As-substituted ZnO (P63mc, Zn-site dopant fraction 1.39%, dopant density 5.9×10²⁰ cm⁻³), periodic array of neutral dopants, at the undoped r2SCAN lattice, site symmetry m, no spin-orbit coupling
functional: TASK on r²SCAN geometries
remark: the same calculation in HSE06 missed its lab check; another form is close in energy, and other methods may prefer it
Fermi energy referenced to the VBM: 2.861 eV
shift of the absorption edge to higher energy: 0.887 eV
electron optical effective mass: 0.419 m_0
Drude plasma frequency: 1.39 eV

In3AlAs4 in P-43m, Re on In's site, an ordered alloy
functional: r²SCAN+rVV10
remark: the spin is unsure
no. of unpaired electrons for defect charge +2: 2
no. of unpaired electrons for defect charge +1: 1
no. of unpaired electrons for defect charge 0: 0.0
on-site magnetic moment of Re in the +2 charge state, integrated over the PAW sphere: 1.40 μ_B
on-site magnetic moment of Re in the +1 charge state, integrated over the PAW sphere: 0.67 μ_B

one adsorbed Ir atom on an Os(0001) substrate
functional: DFT (PBEsol)
remark: the same calculation in r2SCAN+rVV10 missed its lab check on metal adatoms
adsorption energy referenced to the isolated gas-phase atom (negative if bound): -7.269 eV

4H-SiC(0001), with one H on each top Si atom, reaction Si-H* + AlMe3 → Si-AlMe2* + CH4 (ligand exchange on a hydrogen-ended surface), 0.98 nm² cell
functional: r²SCAN+rVV10
remark: on the hexagonally stacked one of this polytype's two terraces
top of the slab's occupied states referenced to vacuum after the step once any gaseous product has left: -5.94 eV
energy of the slab's lowest unoccupied state relative to the vacuum level after reaction and removal of any gas-phase product: -3.11 eV
Δμ⊥ per cell after the step vs. the surface before it (positive outward, any gas product removed): 0.10 e Å

diffusion of the pair of substitutional Zr and a vacancy on Al sites along the Σ5 (310)[001] symmetric tilt grain boundary in CsCl-type IrAl
functional: r2SCAN meta-GGA
remark: not checked against measurements
energy barrier to migration along [001]: 3.44 eV

SiF2CH3(a) → SiFCH3(a) + F(a) on the Pt(111) facet
functional: rev-vdW-DF2
remark: this method missed its lab check
Ea from the adsorbed reactant: 1.61 eV

the aqueous cleavage of the B-O bond of B(OH)F-OSi(OH)3 (a cluster model of borosilicate glass) by H3PO4 with H3O⁺, 3 further explicit waters, etchant at 1 mol/L, its parts already together, an alternative to the lowest path found, associative path
functional: ωB97M-V/SMD//B3LYP-D4
remark: this method missed its lab check
free energy of activation ΔG_act (25 °C, max. rise from reactants or any prior minimum): 56.8 kJ/mol

single gas-phase pair of neutral Os and Tl atoms, lowest electronic state found, classical scattering by the repulsive part of the potential, by centre-of-mass energy
functional: scalar-relativistic PBE0
remark: not checked against measurements
transport cross-section σtr at E = 100 eV: 5.94 Å²
transport cross-section σtr at E = 300 eV: 3.91 Å²
transport cross-section σtr at E = 1000 eV: 2.31 Å²
transport cross-section σtr at E = 3000 eV: 1.35 Å²

amorphous indium aluminum zinc oxide (In:Al:Zn = 3:1:2 in atomic ratio) with interstitial hydrogen, mean over sites
functional: DD-PBE0
remark: a learned potential made the glass; not checked against measurements; some of its traps are shallow in r2SCAN, and may ionise in a larger cell
energy of a hydroxyl group with two neighbouring trapped electrons, referenced to the hydride (net charge -1): -0.55 eV

Si2N2O in Cmc21, N on O's site next to N on O's site, charge -1, spin 1/2, about Cs symmetry
functional: DD-PBE0 on HSE06 geometries
remark: this charge is never the stable one
spin population summed over all N atoms: 0.98 electrons
spin population summed over all O atoms: 0.01 electrons
spin population summed over all Si atoms: 0.01 electrons

hydroxylated wurtzite ZnO(0001), with 5.6 bridging OH per nm², Sn atom (in C3H9Sn; bonded to 3 C, and to O of the surface) of the adsorbed product of the step O-H* + SnMe4 → O-SnMe3* + CH4, coverage 0.92 per nm²
functional: HSE06 ΔSCF on r²SCAN+rVV10 geometries
remark: its lab check passed, but had no case like this; the slab has an unscreened polarization field; the slab's own field lowers the top's lines by roughly 0.2 eV against the substrate's; its calibration, in a metal, may not carry over; the product may have lower forms
Sn 3d5/2 core-level binding energy (CLBE, from the surface's pre-adsorption vacuum level, aligned to one measured peak): 490.00 eV

H2O2-mediated Al-N cleavage of cluster AlCl2(H2O)-NHAl(OH)2(H2O) (modelling AlN) in aqueous solution, O-O bond kept, 3 further explicit waters, etchant at 1 mol/L, a path on which the metal first binds the new group
functional: ωB97M-V/C-PCM//B3LYP-D4
remark: this method missed its lab check; includes the metal's uptake of water; the metal may hold too few waters; forms with a further bridge, which can be much lower, were left out
Gibbs free energy of the reactant complex relative to the separated reactants at 25 °C: -29.8 kJ/mol
relative Gibbs energy of TS1 (Al-O bond forming and H transfer, 25 °C, separated reactants taken as zero): 3.6 kJ/mol
ΔG(separated reactants → intermediate) at 25 °C, with the bond still intact and a new ligand other than water on the metal: -9.1 kJ/mol
G(TS2) − G(separated reactants) for the Al–N bond-breaking step at 25 °C: 45.4 kJ/mol
Gibbs energy ΔG of the post-reactive complex relative to the reactants at infinite separation (25 °C): -65.8 kJ/mol

an As vacancy near the interface of Al2O3 on cation-terminated In0.5Ga0.5As(001), 4.9 Å into the In0.5Ga0.5As from interface 1, the upper cation-terminated (001) face of In0.5Ga0.5As against Al2O3, at a site bonded to 2 Ga + 2 In
functional: HSE06 hybrid DFT
remark: one site in one model; the defect moves or rebonds away from this site
M_tot (spin) for charge state -3: 0.00 μ_B
shortest distance between neighboring atoms across the vacancy, Ga-In, charge state -3: 2.63 angstrom

La-doped ferroelectric HfO2 (Pca21, 6.25% cation substitution, 1.56% of O sites vacant for charge compensation) with dopants filling adjacent (001) cation planes one after another, stress-free, Hf30La2O63 cell
functional: DFT-LDA
remark: not checked against measurements
bulk modulus K (VRH): 219 GPa
G_VRH: 109 GPa

the gas-phase oxidative addition Ir(Me-amd)(CO)2 + SiH2Cl2 → Ir(Me-amd)(SiH2Cl)Cl(CO)2, Me-amd: N,N'-dimethylacetamidinate
functional: ωB97M-V//ωB97X-D3(BJ)
remark: this method missed its lab check on activation energies
activation enthalpy at 298 K relative to the separated reactants on the singlet surface: 66.6 kJ/mol

alpha-Al2O3 in R-3c, C on Al's site next to a vacancy of O, net spin 2 μB at charge -1 and 1 μB at charge -2
functional: HSE06 + one-dimensional multiphonon theory
remark: the same atoms are lower as another defect; it has rearranged away from the named sites; from an extrapolated curve; other routes probably dominate; such values missed their lab check badly, and real capture can be far faster
hole-capture cross section of the -2 charge state at 300 K, direct multiphonon process: 9.6e-23 cm²
hole-capture cross section of the -2 charge state at 150 K, direct multiphonon process: 7.6e-23 cm²
hole-capture cross section of the -2 charge state at 450 K, direct multiphonon process: 3.6e-22 cm²
nonradiative hole capture coefficient at 300 K, direct multiphonon emission, for a centre initially in charge state -2: 7.6e-16 cm³/s
activation energy of the hole capture cross section near 300 K for charge state -2: 0.05 eV

Nb-doped MgZnO2 (Pmc2₁), 12.5% Nb_Zn, 2.6×10²¹ cm⁻³, ordered alloy, periodic array of neutral dopants, at the undoped r2SCAN lattice, site symmetry m, no spin-orbit coupling
functional: TASK on r²SCAN geometries
remark: not checked against measurements; the host is distorted throughout the cell; another form is close in energy, and other methods may prefer it
host-core-aligned shift of the valence band maximum (VBM) with doping: -0.207 eV
Bloch character retained by the valence band edge: 63 %
projection of the VBM state onto Nb: 0.3 %
minority-minus-majority spin splitting of the valence band maximum (VBM): 0.003 eV

zinc-blende GaAs in F-43m, Sn on As's site, charge 0, spin 1/2, about C1 symmetry, nucleus: As with 4 Ga at 2.44 to 2.46 Å, 4.06 Å from the atom with the most spin
functional: HSE06 hybrid DFT
remark: probably depends on the cell's size; sensitive to the k-mesh; the isotropic part lacks core polarization; in a test radical the isotropic part was over 25% off the all-electron value
isotropic part of the ⁷⁵As hyperfine interaction: 10.7 MHz
⁷⁵As anisotropic HFCC (A∥ − A_iso)/2: 19.1 MHz

ZrB2 in P6/mmm, added Al atom, having taken the site of one B, which it pushed off
functional: r2SCAN meta-GGA
magnetic moment on the Al atom: 0 μ_B
trace of the relaxation volume tensor: 24.0 Å³
nearest Al–B separation: 2.05 angstrom
nearest Al–Zr separation: 2.63 angstrom

hexagonal Ru in P6_3/mmc, cleavage along a (0001) plane doped with Al at Ru sites, 5.26 Al per nm² or 1 per 3 primitive cells of the plane, neutral cell, cut between atomic planes 2.13 Å apart
functional: RPBE on rescaled r²SCAN geometries
remark: the same calculation in r2SCAN missed its lab check
change in relaxed work of separation per Al atom (bulk-to-surface segregation energy, negative if embrittling): -0.94 eV
relative change in relaxed W_sep vs. the pure crystal: -15.9 %

cubic Y2O3 in Ia-3, Hf on Y's site, on the Y site with 6 O neighbours at a mean 2.28 Å, net spin 1 μB at charge 0 and 0 μB at charge -1, in a metastable form at charge 0
functional: HISS
remark: a lower electronic state was found; the host also self-traps holes; such values missed their lab check
vertical PL energy, valence band hole captured by the defect at q = -1: 4.74 eV

isolated Ti adatom at a close-packed step edge of Ta(110)
functional: transition-state theory on PBEsol
remark: the same calculation in r2SCAN+rVV10 missed its lab check on barriers; functionals disagree on its spin; the prefactor is assumed, and may be tenfold off
exchange rate per path for step descent at 25 °C: 110 s⁻¹
exchange rate per path for step descent at 100 °C: 13000 s⁻¹
exchange rate per path for step descent at 250 °C: 3e+06 s⁻¹
exchange rate per path for step descent at 400 °C: 6.1e+07 s⁻¹

amorphous InGaZnO_x (In/Ga/Zn molar ratio 3/1/1), O atom (neighbours In at 2.14 Å (which has 4 O), In at 2.21 Å (3 O), In at 2.23 Å (5 O), In at 2.28 Å (6 O); 3.11 Å from the defect) at an O vacancy with one H 2.2 Å away (charge 0; as H on metal; the missing O was bonded to 2 In and 1 Ga; the metals nearest to the vacant site are In at 1.7 Å, Ga at 1.9 Å, In at 2.9 Å, Zn at 3.2 Å and In at 3.4 Å)
functional: HSE06 on r²SCAN geometries
remark: a learned potential made the glass; it may ionize in a larger cell; this form is never the stable one in HSE06
Ns↑ − Ns↓ in the atom's PAW sphere: 0.005 electrons
p contribution to the atom's net spin in its projector augmented-wave (PAW) sphere: 0.022 electrons

zinc blende GaP in F-43m, point defect Sb_{Ga}, charge -1, spin 1/2, about C3v symmetry, nucleus: P with 4 Ga at 2.34 to 2.36 Å, 5.51 Å from the atom with the most spin, mean of 3 alike
functional: PBEsol on HSE06 geometries
Voronoi spin population of the atom: 0.010 electrons